r2SCAN predicts that Ta2Hg5Te2S2 in P-3m1 has a volume of 26.7 Å3/atom.

RPA, on RPBE's structures gives the (001) face of PbRh2Mg in Pmma (sites: 2) a ΔE_ads of CO at the RPA level of -1.28 eV.

r2SCAN+rVV10 predicts that HfNF in P4/mmm (face: (0 0 1)) has an area fraction of {001} facets in the Wulff shape of 17 %.

revTPSS predicts that Sr4Sb2O in I-42d has a mass density of 3.54 g/cm³.